First-principles data

When SrPt2In (R-3m, No. 166) is calculated with r²SCAN, the interband ε2 at 3 eV is 6.5 and the interband ε2 at 5 eV is 4.0. We ran r²SCAN on Sr2NiIrZn6 (R-3m, No. 166) and found that its interband ε2 at 3 eV is 12 and its interband ε2 at 5 eV is 5.9.